Calculated properties

Compound & Symmetry & Theory & Re ε$_{r}$ at 633 nm wavelength & Optical dielectric constant (imaginary part, 633 nm) \\
\hline
TmPt2Si2 & I4/mmm & r²SCAN & -3.6 & 13 \\